Computed values

Crystal  Symmetry  Case  Theory  Remark  Result
AgGaHg₂S₄  I4̄2m  -  LDA  doubtful: it includes the strain energy of another functional's geometry  formation energy per atom -0.41 eV atom⁻¹
CuI₂Rb₃  Immm  under biaxial strain of +1.5% in the (001) plane  LDA  -  mean atomic volume 44.1 Å³/atom